First-principles data

Sr<sub>8</sub>Zn<sub>2</sub>In (C2/m, #12) | r2SCAN | distance between the nearest strontium and zinc atoms 3.29 angstrom | distance between the nearest strontium and indium atoms 3.57 angstrom
La<sub>6</sub>Mg<sub>23</sub>Sb (Fm-3m, #225) | r2SCAN (remark: metallic, and in good metals electrons carry most of the heat) | B/G ratio 1.72 | longitudinal wave speed c<sub>L</sub> 4.71 km s⁻¹ | shear wave velocity 2.70 km s⁻¹ | average sound velocity 3.00 km s⁻¹ | Debye temp. 299 K | theoretical minimum κ<sub>L</sub> 0.63 W m⁻¹ K⁻¹
MoSe<sub>4</sub>Cl (P-1, #2) | r2SCAN+rVV10 | effective mass of electrons at an angle of 8° to [1−1−1] 0.38 m_e | effective mass m<sub>n</sub>* for electrons 19° away from the a axis 1.1 m_e | effective mass of electrons at an angle of 11° to [01−1] 1.4 m_e
Sb<sub>2</sub>CNH<sub>3</sub>F<sub>14</sub> (P2<sub>1</sub>/m, #11) | r2SCAN+rVV10 | heat of formation -2.05 eV atom⁻¹
Hf3GeC2 (P63/mmc) | r2SCAN | unscreened plasma frequency 4.93 eV | v<sub>F</sub>,rms 7.49 ×10⁵ m/s | ρλ 15.8 ×10⁻¹⁶ Ω m² | smallest principal plasma frequency 4.45 eV | maximum plasma frequency 5.15 eV | ρλ along the most favorable axis 14.9 ×10⁻¹⁶ Ω m²
FrAg<sub>2</sub>CuSe<sub>2</sub> (C2/m, #12) | r2SCAN+rVV10 shifted to the HSE06 gap | photon energy at which the direct absorption coefficient reaches 1 μm⁻¹ 2.87 eV | calculated absorption edge offset above E<sub>g</sub> 0.26 eV | photon energy at which the direct absorption coefficient reaches 10 μm⁻¹ 3.20 eV | direct contribution to the absorption coefficient at 589 nm 0.00 per μm | photovoltaic efficiency limit of a 0.5 μm film from direct optical transitions 5.4 %
NaTlFe<sub>2</sub>Br<sub>8</sub> (C2/m, #12) | r2SCAN+U+rVV10 | hull distance 42 meV per atom | crystallographic density D<sub>x</sub> 4.06 g/cm³ | formation energy with SOC -0.852 eV atom⁻¹
La<sub>2</sub>CuFeO<sub>6</sub> (C2/m, #12) | r2SCAN+U | effective electron mass in the b direction 0.91 m_e | m<sub>e</sub>* along c 1.1 m_e | effective electron mass along a* 2.4 m_e